Simulation summary

Calculations on the (11-20) Ag<sub>3</sub>In surface [P-6m2] (6.1 Å slab) with revPBE yield a surface energy σ of 0.57 J m-2.
With PET-OMat-S+D3(BJ) (machine-learned potential), we obtain for the (100) AsKMg surface [P4/nmm] (6.9 Å slab) a surface energy σ of 0.72 J m-2.
With r²SCAN, we obtain for a Cu-on-Pt substitution in Al<sub>2</sub>PtRu [Fm-3m] (1 of 8 replaced) a unit-cell parameter a of 5.998 Å, an average distance from the impurity site to the 8 nearest atoms of 2.557 Å and a lattice volume change on a per-atom basis of -0.462 %.
Calculations on a neutral Sn vacancy in α-Sn [Fd-3m] (32-atom cell, from the pure elements) with DFT-LDA (remark: doubtful: it includes the strain energy of another functional's geometry) yield a formation energy E<sub>f</sub> of 2.34 eV. In experiments on Sn (I41/amd), the vacancy formation energy is 0.5 eV (average of experimental values).
Calculations on a 2D form of 1T-S<sub>2</sub>Ta (thickness of 4 layers) with PBE+D3(BJ) yield an average nearest-neighbor distance ⟨d<sub>NN</sub>⟩ of 2.468 Å, a thickness t measured between outermost atomic centres of 20.48 Å and an avg. interlayer spacing of 5.795 Å.
Calculations on the (100) ordered Ga<sub>0.2</sub>Al<sub>0.8</sub>P surface [Imm2] (5.8 Å slab) with GGA-PBE yield a CBM depth below vacuum of 5.10 eV.
With HSE06@PBE, we obtain for the (10-10) ordered Ge<sub>0.75</sub>Si<sub>0.25</sub> surface [P6<sub>3</sub>mc] (10.2 Å film with H-terminated surfaces) a CBM depth below vacuum of 3.29 eV.
Calculations on a La-on-Sr substitution in tetragonal perovskite HfO<sub>3</sub>Sr (1 of 6 replaced) with vdW-DF-cx (remark: doubtful: it includes the strain energy of another functional's geometry) yield a substitutional energy of 1.24 eV.